[PBEsol] AuTlSe2 (space group I-4m2): atomic volume = 24.4 Å³/atom
[r2SCAN] B-phase vanadium dioxide, (001) slab, 12.3 Å slab: WF = 5.06 eV; vs expt.: VO2 (P21/c): work function 4.81 eV
[r2SCAN] Ag3W (space group Fm-3m) (remark: doubtful: it includes the strain energy of another functional's geometry): ΔE_mix vs. Im-3m W and Im-3m Ag = 909.4 meV per atom
[HSE06@PBE] Sn2GeSe6 (space group C2/m), isolated sheet, 1 monolayer: calculated E_g = 1.00 eV